Task: estimate the r²SCAN+rVV10 result for tetragonal (P42/nmc) ZrO2 with Al on 6.25% of the cation sites and compensating vacancies on 1.56% of the O sites (clamped to the polar phase's (111) plane at +1% biaxial strain, in its own lowest orientation, one quasi-random Zr30Al2O63 cell) (remark: not checked against measurements).
Answer: mean high-frequency relative permittivity 4.96

Task: estimate the GGA-PBEsol result for tetragonal (P42/nmc) Hf0.5Zr0.5O2 with Ti on 6.25% of the cation sites (clamped to the polar phase's (111) plane at +1% biaxial strain, in its own lowest orientation, one quasi-random Hf15Zr15Ti2O64 cell) (remark: not checked against measurements; the tetragonal cell is distorted, and is tetragonal only on average).
Answer: mean high-frequency relative permittivity 5.43

Q: What does HSE06 give for the tetragonal polymorph of HfO₂ (P42/nmc) with 6.25% of its cation sites taken by Sc and 6.25% by Ta (stress-free, one quasi-random Hf28Sc2Ta2O64 cell) (remark: not checked against measurements; the tetragonal cell is distorted, and is tetragonal only on average; the cell is held, and may deform if free)?
A: The mean high-frequency relative permittivity is 4.47.

Q: What does r²SCAN give for vacancy-compensated Co-doped Pca2₁ HfO₂, Co on 6.25% of cation sites and vacancies on 3.12% of O sites (stress-free, one quasi-random Hf30Co2O62 cell) (remark: not checked against measurements)?
A: The mean high-frequency relative permittivity is 4.67.

Q: What does HSE06 give for P21/c ZrO₂ with 12.5% of the cations replaced by In, charge-balanced by O vacancies at 3.12% site concentration (stress-free, one quasi-random Zr28In4O62 cell) (remark: not checked against measurements)?
A: The mean high-frequency relative permittivity is 4.39.

Task: estimate the GGA-PBEsol result for monoclinic (P21/c) ZrO2 with Al on 3.12% of the cation sites, Sc on 3.12% of the cation sites and compensating vacancies on 1.56% of the O sites (stress-free, one quasi-random Zr30AlScO63 cell) (remark: not checked against measurements).
Answer: mean high-frequency relative permittivity 5.22

Task: estimate the LDA result for the tetragonal polymorph of HfO₂ (P42/nmc) with 6.25% of its cation sites taken by Lu and 6.25% by Ta (stress-free, one quasi-random Hf28Lu2Ta2O64 cell) (remark: not checked against measurements).
Answer: mean high-frequency relative permittivity 5.24

Q: What does r²SCAN give for tetragonal (P42/nmc) Hf0.5Zr0.5O2 with Ba on 3.12% of the cation sites and compensating vacancies on 1.56% of the O sites (clamped to the polar phase's (001) plane at +3% biaxial strain, in its own lowest orientation, one quasi-random Zr16Hf15BaO63 cell) (remark: not checked against measurements; the tetragonal cell is distorted, and is tetragonal only on average)?
A: The mean high-frequency relative permittivity is 4.72.

Q: What does LDA give for Y-doped tetragonal (P42/nmc) ZrO₂ with Y on 6.25% of cation sites and compensating vacancies on 1.56% of O sites (stress-free, one quasi-random Zr30Y2O63 cell)?
A: The mean high-frequency relative permittivity is 5.51.

Task: estimate the LDA result for t-phase ZrO₂ (P42/nmc) doped with 12.5% Y (cation-site basis) and 6.25% F (anion-site basis) (stress-free, one quasi-random Zr28Y4O60F4 cell) (remark: not checked against measurements).
Answer: mean high-frequency relative permittivity 5.28

Q: What does r²SCAN give for tetragonal (P42/nmc) Hf₀.₅Zr₀.₅O₂ doped with 6.25 at.% Ge (cation basis) (clamped to the polar phase's (001) plane at -1% biaxial strain, in its own lowest orientation, one quasi-random Hf15Zr15Ge2O64 cell) (remark: not checked against measurements; the tetragonal cell is distorted, and is tetragonal only on average)?
A: The mean high-frequency relative permittivity is 4.81.

Task: estimate the r²SCAN result for tetragonal (P42/nmc) HfO2 with Al on 12.5% of the cation sites and compensating vacancies on 3.12% of the O sites (clamped to the polar phase's (111) plane at -2% biaxial strain, in its own lowest orientation, one quasi-random Hf28Al4O62 cell) (remark: not checked against measurements; the tetragonal cell is distorted, and is tetragonal only on average).
Answer: mean high-frequency relative permittivity 4.46

Task: estimate the r²SCAN result for tetragonal (P42/nmc) Hf0.5Zr0.5O2 with Al on 12.5% of the cation sites, Si on 6.25% of the cation sites and compensating vacancies on 3.12% of the O sites (stress-free, one quasi-random Hf13Zr13Al4Si2O62 cell) (remark: not checked against measurements; the tetragonal cell is distorted, and is tetragonal only on average).
Answer: mean high-frequency relative permittivity 4.47

Task: estimate the LDA result for tetragonal (P42/nmc) ZrO2 with Gd on 6.25% of the cation sites and compensating vacancies on 1.56% of the O sites (clamped to the polar phase's (001) plane at 0% biaxial strain, in its own lowest orientation, one quasi-random Zr30Gd2O63 cell) (remark: not checked against measurements).
Answer: mean high-frequency relative permittivity 5.48

Task: estimate the r²SCAN result for La-doped tetragonal (P42/nmc) ZrO₂ with La on 12.5% of cation sites and compensating vacancies on 3.12% of O sites (clamped to the polar phase's (001) plane at -2% biaxial strain, in its own lowest orientation, one quasi-random Zr28La4O62 cell) (remark: not checked against measurements; the tetragonal cell is distorted, and is tetragonal only on average).
Answer: mean high-frequency relative permittivity 4.96

Q: What does r²SCAN give for scandium and niobium co-doped ZrO₂, monoclinic P21/c polymorph, 3.12% and 3.12% of cation sites respectively (stress-free, one quasi-random Zr30ScNbO64 cell) (remark: not checked against measurements)?
A: The mean high-frequency relative permittivity is 4.89.